Within r²SCAN, Cl at the Σ3(110) twist GB in bcc Mo (substitutional at Mo site, 2.37 solute atoms/nm²) (remark: the solute changed the boundary's structure) is found to have a nearest-neighbor Cl-Mo distance (shortest) of 2.39 Å, a QTAIM (Bader) atomic charge of the Cl solute of -0.81 e and an additional expansion perpendicular to the boundary plane vs. the clean boundary of 0.01 Å.